Computed values

1. C3H5F6FeN4O3P [P-1]: r²SCAN+rVV10 hole mass along an axis tilted 11° from [10−1] 8.3 m₀, effective mass of holes at 19° to the a-axis 37 m₀
2. CrP4 [C2/c]: r²SCAN average atomic basin volume of chromium from Bader analysis 10.2 Å³, average atomic basin volume of phosphorus from Bader analysis 16.9 Å³
3. Ba4AsI5 [C2/m]: r²SCAN+rVV10 arsenic electric field gradient (V_zz) -1.06 ×10²¹ V/m², η of the EFG at As 0.91, As quadrupolar coupling constant C_Q (absolute value) 7.95 MHz, highest As NQR frequency 4.50 MHz
4. Ti8MoSb2 [Immm]: r²SCAN volume per atom 18 A^3/atom
5. SiTe3 [Pnma]: r²SCAN+rVV10 (remark: elastically unstable) elastic tensor component C44 8.5 GPa, elastic tensor component C55 10.9 GPa, elastic tensor component C66 -10.1 GPa
6. YCuSnTe2Se [Cmcm]: r²SCAN+rVV10 electron effective mass m_e* along the b direction 0.39 m₀, electron effective mass along a 0.45 m₀, m_e* along c 0.86 m₀
7. Cs2SbCl6 [I41/amd]: r²SCAN+rVV10 average atomic basin volume of cesium from Bader analysis 35.9 Å³, average atomic basin volume of antimony from Bader analysis 15.1 Å³, average atomic basin volume of chlorine from Bader analysis 31.2 Å³
8. Nb3Co4B7 [Cmcm]: r²SCAN volume-normalised absorption cross-section of a small spherical particle in water over 400–700 nm 13 μm²/μm³, volume-normalised absorption cross-section of a small spherical particle in water over 700–1350 nm 4.2 μm²/μm³